Compound & Space group & Functional & Remark & ε$_{s}$ \\
\hline
Sr$_{2}$CAs$_{2}$ClBr & Cm & DFT-PBEsol & doubtful & 12.2 \\